Calculated properties

Formula, Case, Theory, Remark, Mean abs(C_Q) of Ga-71 over all sites [MHz], Average magnitude of C_Q(⁷¹Ga) for the 20 Ga atoms bonded to 4 O [MHz], Average magnitude of C_Q(⁷¹Ga) for the 16 Ga atoms bonded to 5 O [MHz]
amorphous In-Ga-Zn-O (In:Ga:Zn = 1:2:1), "36 Ga atoms, melt-quench model no. 7, without defects", LAK on r²SCAN geometries, such values missed their lab check; a learned potential made the glass, 15.6, 15.1, 16.3